{"formula": "orthorhombic BaIn2", "sg": "Imma, orthorhombic", "case": "biaxially strained by -1.5% in the (001) plane", "xc": "WC", "density of states within about 0.2 eV of the Fermi level [states/eV per atom]": 0.263, "energy relative to the unstrained cell [meV/atom]": 2.761, "mean in-plane stress, positive in tension [GPa]": -0.960}